Simulation summary

The recoil ejection of Si(OH) from the surface of Si0.5Ge0.5(100), with OH on each dimer's Si and H on its Ge, on alternate sides of the row (kick along the outward normal to the group Si(OH) as a whole, which has 2 Si-Ge and 1 Si-Si bonds to the surface and whose Si lies 2.13 Å below the highest atom, 1.22 nm² cell at 0 K, one trajectory after a recoil of 8.098 eV) was studied in r²SCAN molecular dynamics, where its rise of the Si(OH) (at 8.8 fs) equals 0.51 Å, its rise of the Si(OH) (at 19.3 fs) equals 1.04 Å, its rise of the Si(OH) (at 31.3 fs) equals 1.54 Å, its rise of the Si(OH) (at 46.3 fs) equals 2.04 Å, its rise of the Si(OH) (at 62.8 fs) equals 2.54 Å and its rise of the Si(OH) (at 80.8 fs) equals 3.01 Å.